Calculated properties

crystal	system	theory	remark	result
the reaction AlH(hfac)* → AlH* + hfac* on Ru(0001)	hfac: hexafluoroacetylacetonate	RPBE//rev-vdW-DF2	-	reaction barrier measured from the adsorbed reactant 1.21 eV
*MoOI4 → *MoI4 + *O over Mo(321)	-	RPBE//rev-vdW-DF2	only an estimate, as no saddle converged; further bonds break past the saddle	reaction barrier measured from the adsorbed reactant 0.12 eV; transition-state energy referenced to the vapor-phase reactant -5.73 eV
bond scission in adsorbed C2H4 to give 2 CH2* on Ir(211)	-	rev-vdW-DF2	this method missed its lab check	reaction barrier measured from the adsorbed reactant 1.06 eV; transition-state energy referenced to the vapor-phase reactant -0.95 eV
*SiCl2 → *SiCl + *Cl over Rh(111)	-	rev-vdW-DF2	this method missed its lab check	reaction barrier measured from the adsorbed reactant 0.11 eV; transition-state energy referenced to the vapor-phase reactant -3.30 eV